Calculated properties

hybrid DFT (HSE06) run on monoclinic HfO2 [P21/c], vacancy of O next to interstitial H, on the O site with 3 Hf neighbours at a mean 2.08 Å, net spin 1 μB at charge 0 and 0 μB at charge -1, in a metastable form at charge -1 (remark: one charge is never the lowest (negative U); one vibration describes it poorly; such barriers missed their lab check, and real ones can be far lower) finished: classical electron capture barrier at charge 0 from the configuration coordinate diagram = 0.14 eV, non-radiative electron-capture barrier by Marcus theory, starting from charge state 0 = 0.12 eV